DFT results

1. SrTe, film, in (110) orientation,, ≈9 Å thick, Sr → Pb substitution at the outermost Sr sites: r2SCAN ionization potential 5.2 eV
2. MgZn2O3, film, in (010) orientation,, ~15 Å thick ({110} of the parent cubic lattice), outermost Zn replaced by Cd: r2SCAN ionization potential 5.5 eV
3. WSSe [P-3m1, No. 164], 2D sheet, number of layers: 2: PBE+D3(BJ) ionization potential 4.5 eV
4. rocksalt PbSe [Fm-3m, No. 225], (0 0 1) surface plane, thickness t = 15.3 Å: PBEsol ionization potential 4.4 eV
5. YNbO4 [P2/c, No. 13], (0 0 1) surface plane, thickness t = 10.6 Å: LDA ionization potential 7.5 eV
6. LiGaTe2, film, in (11-20) orientation,, ~11 Å thick, indexed on the ordered crystal's axes, outermost Te replaced by S: HSEsol ionization potential 5.7 eV
7. HfTiO4 [C2/m, No. 12], (1 0 0) surface plane, thickness t = 15.1 Å: PBEsol ionization potential 6.0 eV
8. GaAl2P3 [I-4m2], (100) surface, 3.9 Å film: LDA ionization potential 6.1 eV